Computed values

double perovskite Cs2AgInF6 [Fm-3m], uniaxial strain ε = -3% along [001]
functional: GGA-PBEsol
mean atomic volume: 18 Å^3/atom

AgBSi [P63/mmc], at 10 GPa
functional: GGA-PBE
mean atomic volume: 13 Å^3/atom

CdHgTe2 [P3m1], +1% biaxial strain in the (0001) plane
functional: PET-OMat-S+D3(BJ) (machine-learned potential)
mean atomic volume: 35 Å^3/atom

ScB5P6 [Amm2]
functional: PBE+D3(BJ)
mean atomic volume: 16 Å^3/atom